{"compound": "RhO(OH)", "space_group": "Pmn21", "system": "at 300 K", "method": "DFT-r2SCAN", "Λ_median of heat-carrying phonons [nm]": 150, "median group velocity of heat-carrying phonons [km s⁻¹]": 3.8, "median phonon lifetime (heat-carrying modes) [ps]": 38}
{"compound": "LiSr3As2H", "space_group": "Pnma, orthorhombic", "system": "at 600 K", "method": "DFT-r2SCAN", "Λ_median of heat-carrying phonons [nm]": 10, "median group velocity of heat-carrying phonons [km s⁻¹]": 2.3, "median phonon lifetime (heat-carrying modes) [ps]": 4.0}
{"compound": "TiMnIrGe", "space_group": "F-43m, cubic", "system": "at 600 K", "method": "DFT-r2SCAN", "Λ_median of heat-carrying phonons [nm]": 22, "median group velocity of heat-carrying phonons [km s⁻¹]": 2.8, "median phonon lifetime (heat-carrying modes) [ps]": 7.2}
{"compound": "sodium selenate", "space_group": "Fddd, orthorhombic", "system": "at 300 K", "method": "DFT-r2SCAN", "Λ_median of heat-carrying phonons [nm]": 9.2, "median group velocity of heat-carrying phonons [km s⁻¹]": 2.4, "median phonon lifetime (heat-carrying modes) [ps]": 3.2}
{"compound": "LaAuOS", "space_group": "Cmme, orthorhombic", "system": "at 600 K", "method": "DFT-r2SCAN", "Λ_median of heat-carrying phonons [nm]": 6.1, "median group velocity of heat-carrying phonons [km s⁻¹]": 1.8, "median phonon lifetime (heat-carrying modes) [ps]": 3.8}
{"compound": "pyrite-type palladium pernitride", "system": "at 600 K", "method": "DFT-r2SCAN", "Λ_median of heat-carrying phonons [nm]": 14, "median group velocity of heat-carrying phonons [km s⁻¹]": 2.5, "median phonon lifetime (heat-carrying modes) [ps]": 4.8}
{"compound": "Ca5Ga6O14", "space_group": "Cmc21", "system": "at 600 K", "method": "DFT-r2SCAN", "Λ_median of heat-carrying phonons [nm]": 12, "median group velocity of heat-carrying phonons [km s⁻¹]": 3.0, "median phonon lifetime (heat-carrying modes) [ps]": 3.0}
{"compound": "TaSb3S8", "space_group": "R-3m, rhombohedral", "system": "at 300 K", "method": "r2SCAN+rVV10", "Λ_median of heat-carrying phonons [nm]": 38, "median group velocity of heat-carrying phonons [km s⁻¹]": 2.7, "median phonon lifetime (heat-carrying modes) [ps]": 18}